DFT results

Task: estimate the r²SCAN+rVV10 result for the reaction B-O + H2O → B-OH + H-O of one molecule with one B-O bond in BSG oxide with a 4:15 B-to-Si atomic ratio (simulation cell Si30B8O72) (post-reaction structure for one representative 1.36 Å bond, target B linked to 3 O, leaving-group O linked to 1 B and 1 Si at 150° to that bond) (remark: the glass is a bond-switching model).
Answer: B(attacked)–O(leaving) distance 2.64 angstrom, B(attacked)–O(molecule) distance 1.37 angstrom, O(molecule)–H(transferred) distance 1.82 angstrom and distance between the leaving O and the transferred H 0.98 angstrom

Task: estimate the B2GP-PLYP-D3(BJ)//ωB97X-D3(BJ) result for the Hf(OH)3 + Cl channel of gas-phase HfCl(OH)3 dissociation (remark: not checked against measurements).
Answer: ΔE_diss(0 K) 5.38 eV

Task: estimate the RPBE//rev-vdW-DF2 result for the reaction MoH2Cp2* → MoH2(Cp)* + (Cp)* on Mo(110) precovered with 11.4 H per nm² (1.75 nm² cell) (remark: the top lies below the separated reactants or products).
Answer: apparent activation energy relative to the gas-phase reactant -1.05 eV

Task: estimate the RPBE result for W_Si at the (110) twin boundary of MnP-type NiSi (0.68 nm² per solute atom) (remark: not checked against measurements).
Answer: E_seg,min (from a substitutional site in bulk NiSi, negative if bound) -1.32 eV

Task: estimate the r2SCAN result for an O atom (bonded to 2 Ga and 2 Zn; 3.50 Å from the defect) at an O vacancy (charge 0; the missing O was bonded to 1 In, 1 Ga and 1 Zn; nearest metals Ga at 1.5 Å, Zn at 1.6 Å, In at 2.2 Å, Zn at 3.3 Å and Zn at 3.4 Å) in amorphous mixed oxide of indium, gallium and zinc in the atomic proportions 2:1:2 (remark: not checked against measurements; a learned potential made the glass; with the core hole its sign may differ).
Answer: O 1s XPS binding energy shift (initial-state approximation) referenced to the mean of all O sites in the defect-free film 0.45 eV and initial-state O 1s core-level shift (CLS) from the same atom's binding energy in the pristine structure 0.01 eV

Task: estimate the r²SCAN+rVV10 result for one platinum atom on free-standing graphene with a six-atom hole (one ring) whose 6 rim atoms each carry one fluorine atom (adatom binding site, substrate supercell of 72 atoms).
Answer: work function of the face carrying the atom 4.17 eV

Q: What does r²SCAN+rVV10 give for wurtzite-structure AlN with 25% of its cation sites occupied by Nd (zero pressure, one Al36Nd12N48 SQS)?
A: The V/N_cation is 24.69 Å^3, the ratio of lattice constants c/a is 1.587 and the mean dimensionless internal parameter, u is 0.3853.

Q: What does LDA give for the perovskite modification of NaNbO3 (fully relaxed, space group R3c, pseudocubic a ≤ b ≤ c, single-domain response at constant strain, 0 K) (remark: the same calculation in r2SCAN+rVV10 missed its lab check; functionals give different space groups; the cell is polar, so this may be a frozen ferroelectric's response)?
A: The avg. static dielectric constant κ is 51.8, the εs along a is 51.5, the static dielectric constant along b is 51.9 and the static permittivity parallel to the c axis is 51.9.

Task: estimate the r²SCAN ΔSCF on r²SCAN+rVV10 geometries result for a C atom (in C2H6NSn; bonded to 3 H and N) of reacted Sn(NMe2)4 (split into C2H6NSn (on Si and Ti), 2 × C2H6N (on Ti) and C2H6N (on Si)) on bare, unpassivated (001) surface of the C54 polymorph of TiSi2 (surface coverage 0.64 nm⁻²) (remark: not checked against measurements; the thin slab distorts; the surface is metastable, as it has a lower form; other products may be lower).
Answer: initial-state contribution to the C 1s core-level shift relative to C bonded to 3 H and N in gas-phase Sn(NMe2)4, after adding the work function of the adsorbate-free surface 0.47 eV

Q: What does ωB97M-V//ωB97X-D3(BJ) give for gaseous WCl3(NH2) (name: amidotrichlorotungsten)?
A: The energy of the relaxed cation relative to the cation at the neutral geometry is -0.41 eV and the negative-ion energy change on relaxing from the neutral's geometry is -0.89 eV.

Task: estimate the PBE0-D3(BJ)//ωB97X-D3(BJ) result for the gas-phase dissociation InHMe2 → InHMe + CH3 (remark: not checked against measurements).
Answer: ΔE_diss(0 K) 2.62 eV

Q: What does rev-vdW-DF2 give for Al in place of one N atom 0.8 Å below the N-terminated ε-TaN(10-11) surface (Al displaced from the lattice site after relaxation)?
A: The perpendicular height of aluminum measured from the outermost atoms of the clean surface is 0.63 angstrom, the Al displacement from the ideal lattice site is 1.62 angstrom, the minimum Al–N interatomic distance is 1.98 angstrom, the net Bader charge of Al is 0.49 e and the maximum host-atom displacement is 0.20 angstrom.

Task: estimate the rev-vdW-DF2 result for interstitial Fe inside the layer in free-standing monolayer 2H-MoS2 (remark: the same atoms are lower as another defect; its spin or shape changed in this method; not checked against measurements).
Answer: binding energy of the free neutral atom to the sheet (positive if bound) 0.47 eV

Task: estimate the r²SCAN+rVV10 with HSE06 band edges result for interstitial Ta in 2H-WS2 (P63/mmc) (in the growth that favours it most, with chemical potentials relative to the elements of -1.08 eV for Ta) (remark: a lower state may be missing; not checked against measurements).
Answer: E_form at the VBM (q = +3) 3.93 eV, E_form at the VBM (q = +2) 3.91 eV, E_form at the VBM (q = 0) 6.21 eV, E_form at the VBM (q = -1) 7.64 eV and formation energy ΔEf with the Fermi level at the center of the bandgap 5.49 eV

Task: estimate the r²SCAN+rVV10 result for GaCl3 on the bare RuAl(110) surface (coverage 1.00 per nm², reacted: split into GaCl (on Ru) and 2 × Cl (on Al and Ru), 2 Ga-Cl bonds opened).
Answer: total Bader charge on the initial adsorbate atoms -1.17 e and ΔWF on adsorption 0.55 eV

Task: estimate the HSE06-D3(BJ) result for the band of the antisymmetric N-H stretch of weakly hydrogen-bonded NH2 bonded to Al (6 modes per cell) at the reacting site before the step N-H* + HfCl4 → N-HfCl3* + HCl on AlN(10-10) with all Al on-top sites singly occupied by NH2 and all N on-top sites by H (A_cell = 0.9 nm²) (remark: not checked against measurements).
Answer: infrared band strength per cell for out-of-plane polarisation 4.1 km/mol